Computed values

Compound	Case	Theory	E_vac − E_CBM [eV]
P-AuBr	free-standing 2D crystal, layer count 2	PBE+D3(BJ)	3.62